Within DFT-r2SCAN, NaNdP2S6 (No. 2) is found to have a mean Bader charge (Na) of 0.89 e, a mean Bader charge (Nd) of 2.00 e, a mean Bader charge (P) of 1.37 e and a mean Bader charge (S) of -0.94 e.

Within DFT-r2SCAN, MnTa4C2S4 (No. 10) is found to have a volume of 15.4 Å³ per atom.

Within r²SCAN+rVV10, K3Pr2HoTe6 (C2/m) is found to have a hole mass (along a) of 0.40 m_e, a hole mass (along b) of 0.40 m_e and a hole mass (normal to the ab plane) of 2.1 m_e.

Ti2IrGa (No. 65) was studied in DFT-r2SCAN, where its permittivity at 633 nm (ε1) equals 2.9 and its permittivity at 633 nm (ε2) equals 23.

Zr6RhZn5 (No. 71) was studied in DFT-r2SCAN, where its absorption of a small sphere in water (400 to 700 nm) equals 15 μm²/μm³ and its absorption of a small sphere in water (700 to 1350 nm) equals 4.9 μm²/μm³.

Within DFT-r2SCAN, Sc4Pt2AuZn (No. 166) is found to have an energy of formation of -0.98 eV per atom.

Within r²SCAN+rVV10, C2H9B7Sb2 (No. 33) is found to have a mean Bader basin volume (B) of 5.8 Å³, a mean Bader basin volume (C) of 13.6 Å³, a mean Bader basin volume (Sb) of 31.8 Å³ and a mean Bader basin volume (H) of 9.7 Å³.

RbLi6(BO3)2F (No. 62) was studied in DFT-r2SCAN, where its bulk modulus equals 56 GPa.